[HSEsol] AlZnNi4Zr2 (P-3m1, #164): calculated band gap = 0.00 eV
[DFT (r2SCAN)] Sn2Ir2Ag (P-3m1, #164): resistivity times mean free path, ρλ (along c) = 21.12 10⁻¹⁶ Ω m²